Computed values

Crystal, Case, Functional, Remark, Transition level below conduction band (+1/-1) [eV]
fluorine incorporated in place of oxygen in a low-density amorphous InGaZnO4 network (mass density 5.53 g/cm³), "first shell of the O site before the defect is introduced: Ga at 1.86 Å, Zn at 1.96 Å, In at 2.11 Å", DD-PBE0, a learned potential made the glass; not checked against measurements; one site in one model; includes a lasting rearrangement of the glass, 0.16